Calculated properties

We ran LAK on r²SCAN geometries on GaN (P63mc) with Sn on 2.78% of the Ga sites (1.2×10²¹ cm⁻³) (periodic array of neutral dopants, at the undoped r2SCAN lattice, no spin-orbit coupling) (remark: not checked against measurements) and found that its shift of the valence band edge on doping (aligned at the host's cores) is -0.044 eV, its spectral weight kept by the valence band edge is 98 %, its share of the valence band edge on Sn is 0.3 %, its shift of the conduction band edge on doping (aligned at the host's cores) is -0.172 eV, its spectral weight kept by the conduction band edge is 97 % and its share of the conduction band edge on Sn is 3.9 %.
We ran HSE06 on r²SCAN geometries on GaN (hexagonal, P63mc) with 6.25% Mg occupancy on the Ga site (2.7×10²¹ cm⁻³) (non-SOC calculation, ordered array of neutral impurities, host at its undoped r2SCAN lattice constants) (remark: not checked against measurements) and found that its shift of the valence band edge on doping (aligned at the host's cores) is 0.202 eV, its spectral weight kept by the valence band edge is 72 %, its share of the valence band edge on Mg is 1.1 %, its spin splitting of the valence band edge (minority minus majority) is 0.442 eV, its shift of the conduction band edge on doping (aligned at the host's cores) is 0.150 eV and its spectral weight kept by the conduction band edge is 98 %.
We ran LAK on r²SCAN geometries on ZnO (P63mc) with Ta on 2.78% of the Zn sites (1.2×10²¹ cm⁻³) (periodic array of neutral dopants, at the undoped r2SCAN lattice, site symmetry 3m, no spin-orbit coupling) (remark: not checked against measurements; its carriers are neither clearly free nor bound) and found that its shift of the valence band edge on doping (aligned at the host's cores) is -0.035 eV, its spectral weight kept by the valence band edge is 77 % and its share of the valence band edge on Ta is 0.1 %.
When Ge (Fd-3m) with Ga on 0.781% of the Ge sites (3.4×10²⁰ cm⁻³) (periodic array of neutral dopants, at the undoped r2SCAN lattice, no spin-orbit coupling, conduction band edge taken at L) is calculated with TASK on r²SCAN geometries (remark: not checked against measurements), the shift of the valence band edge on doping (aligned at the host's cores) is 0.055 eV, the spectral weight kept by the valence band edge is 98 %, the share of the valence band edge on Ga is 1.4 %, the shift of the conduction band edge on doping (aligned at the host's cores) is 0.030 eV, the spectral weight kept by the conduction band edge is 98 % and the share of the conduction band edge on Ga is 0.4 %.
We ran LAK on r²SCAN geometries on indium-doped 3C-SiC (F-43m) with [In_C] = 4.5×10²⁰ cm⁻³ (0.926% of that sublattice) (non-SOC calculation, ordered array of neutral impurities, host at its undoped r2SCAN lattice constants) (remark: not checked against measurements) and found that its shift of the valence band edge on doping (aligned at the host's cores) is -0.065 eV, its spectral weight kept by the valence band edge is 90 %, its share of the valence band edge on In is 0.4 %, its spin splitting of the valence band edge (minority minus majority) is 0.007 eV, its shift of the conduction band edge on doping (aligned at the host's cores) is -0.006 eV and its spectral weight kept by the conduction band edge is 97 %.
When SiGe (F-43m) with In on 1.56% of the Si sites (3.7×10²⁰ cm⁻³) (ordered alloy, periodic array of neutral dopants, at the undoped r2SCAN lattice, no spin-orbit coupling) is calculated with TASK on r²SCAN geometries (remark: not checked against measurements), the shift of the valence band edge on doping (aligned at the host's cores) is 0.118 eV, the spectral weight kept by the valence band edge is 88 %, the share of the valence band edge on In is 4.1 %, the shift of the conduction band edge on doping (aligned at the host's cores) is 0.027 eV, the spectral weight kept by the conduction band edge is 98 % and the share of the conduction band edge on In is 0.4 %.
When heavily aluminum-doped InAs (F-43m, 1.1×10²¹ dopant atoms/cm³ on 6.25% of the indium sites) (without spin-orbit coupling, r2SCAN+rVV10 cell size and shape kept as before doping, periodically spaced neutral dopants) is calculated with TASK on r²SCAN geometries (remark: not checked against measurements), the shift of the valence band edge on doping (aligned at the host's cores) is -0.045 eV, the spectral weight kept by the valence band edge is 97 %, the share of the valence band edge on Al is 0.6 %, the shift of the conduction band edge on doping (aligned at the host's cores) is 0.043 eV, the spectral weight kept by the conduction band edge is 100 % and the share of the conduction band edge on Al is 2.0 %.
We ran LAK on r²SCAN geometries on ZnO (hexagonal, P63mc) with 6.25% Ge occupancy on the Zn site (2.6×10²¹ cm⁻³) (non-SOC calculation, ordered array of neutral impurities, host at its undoped r2SCAN lattice constants) (remark: not checked against measurements) and found that its shift of the valence band edge on doping (aligned at the host's cores) is 0.153 eV, its spectral weight kept by the valence band edge is 63 % and its share of the valence band edge on Ge is 0.0 %.
When Sn-substituted R3m InGaZnO4 (Zn-site fraction 6.25%, dopant density 7.7×10²⁰ cm⁻³) (Ga and Zn on separate crystal planes, periodically arranged neutral dopants, cell fixed to the undoped r2SCAN one, spin-orbit interaction omitted) is calculated with TASK on r²SCAN geometries (remark: not checked against measurements; its carriers just fill a band of the ordered array, and might be free in a random alloy), the shift of the valence band edge on doping (aligned at the host's cores) is -0.067 eV, the spectral weight kept by the valence band edge is 89 %, the share of the valence band edge on Sn is 0.1 %, the shift of the conduction band edge on doping (aligned at the host's cores) is -0.242 eV, the spectral weight kept by the conduction band edge is 93 % and the share of the conduction band edge on Sn is 5.2 %.
We ran LAK on r²SCAN geometries on ZnO (hexagonal, P63mc) with 2.78% Zr occupancy on the Zn site (1.2×10²¹ cm⁻³) (non-SOC calculation, ordered array of neutral impurities, host at its undoped r2SCAN lattice constants) (remark: not checked against measurements) and found that its shift of the valence band edge on doping (aligned at the host's cores) is -0.001 eV, its spectral weight kept by the valence band edge is 82 %, its share of the valence band edge on Zr is 0.1 %, its shift of the conduction band edge on doping (aligned at the host's cores) is -0.023 eV, its spectral weight kept by the conduction band edge is 97 % and its share of the conduction band edge on Zr is 1.1 %.
We ran HSE06 on r²SCAN geometries on SnO2 (P42/mnm) heavily doped with P to 1.1×10²¹ cm⁻³ (4.17% substitution of Sn) (non-SOC calculation, ordered array of neutral impurities, host at its undoped r2SCAN lattice constants) (remark: not checked against measurements) and found that its shift of the valence band edge on doping (aligned at the host's cores) is 0.108 eV, its spectral weight kept by the valence band edge is 86 %, its share of the valence band edge on P is 0.0 %, its shift of the conduction band edge on doping (aligned at the host's cores) is -0.326 eV, its spectral weight kept by the conduction band edge is 96 % and its share of the conduction band edge on P is 2.6 %.
When Ge-substituted SnO2 (P42/mnm, 2.08% of the Sn sublattice, dopant concentration 5.7×10²⁰ cm⁻³) (non-SOC calculation, ordered array of neutral impurities, host at its undoped r2SCAN lattice constants) is calculated with LAK on r²SCAN geometries (remark: not checked against measurements), the shift of the valence band edge on doping (aligned at the host's cores) is 0.030 eV, the spectral weight kept by the valence band edge is 98 %, the share of the valence band edge on Ge is 0.0 %, the shift of the conduction band edge on doping (aligned at the host's cores) is -0.043 eV, the spectral weight kept by the conduction band edge is 100 % and the share of the conduction band edge on Ge is 1.5 %.
We ran r2SCAN meta-GGA on 4H-SiC (P63mc) with P on 2.08% of the C sites (1.0×10²¹ cm⁻³) (periodic array of neutral dopants, site beside 4 Si (hexagonal), at the undoped r2SCAN lattice, site symmetry 3m, no spin-orbit coupling) (remark: not checked against measurements; another form is close in energy, and other methods may prefer it) and found that its shift of the valence band edge on doping (aligned at the host's cores) is -0.010 eV, its spectral weight kept by the valence band edge is 99 %, its share of the valence band edge on P is 2.6 %, its shift of the conduction band edge on doping (aligned at the host's cores) is -0.097 eV, its spectral weight kept by the conduction band edge is 99 % and its share of the conduction band edge on P is 2.3 %.
When InGaZnO4 (R3m) containing 1.4×10²¹ cm⁻³ of Ge_Ga defects (11.1% of Ga sites) (Ga and Zn on separate crystal planes, periodically arranged neutral dopants, cell fixed to the undoped r2SCAN one, spin-orbit interaction omitted) is calculated with r2SCAN meta-GGA (remark: not checked against measurements), the shift of the valence band edge on doping (aligned at the host's cores) is -0.061 eV, the spectral weight kept by the valence band edge is 98 %, the share of the valence band edge on Ge is 0.1 %, the shift of the conduction band edge on doping (aligned at the host's cores) is -0.142 eV, the spectral weight kept by the conduction band edge is 98 % and the share of the conduction band edge on Ge is 3.4 %.
When heavily boron-doped SiGe (F-43m, 1.5×10²¹ dopant atoms/cm³ on 6.25% of the germanium sites) (ordered alloy phase, periodic dopants in the neutral charge state, undoped r2SCAN lattice vectors, spin-orbit effects omitted) is calculated with TASK on r²SCAN geometries (remark: not checked against measurements), the shift of the valence band edge on doping (aligned at the host's cores) is 0.127 eV, the spectral weight kept by the valence band edge is 98 %, the share of the valence band edge on B is 3.3 %, the shift of the conduction band edge on doping (aligned at the host's cores) is 0.074 eV, the spectral weight kept by the conduction band edge is 96 % and the share of the conduction band edge on B is 0.6 %.
We ran LAK on r²SCAN geometries on Ge-doped InAs (F-43m, 2.8×10²⁰ cm⁻³, 1.56% of In sites substituted) (without spin-orbit coupling, r2SCAN+rVV10 cell size and shape kept as before doping, periodically spaced neutral dopants) (remark: not checked against measurements) and found that its shift of the valence band edge on doping (aligned at the host's cores) is -0.018 eV, its spectral weight kept by the valence band edge is 99 %, its share of the valence band edge on Ge is 0.1 %, its shift of the conduction band edge on doping (aligned at the host's cores) is -0.109 eV, its spectral weight kept by the conduction band edge is 91 % and its share of the conduction band edge on Ge is 3.2 %.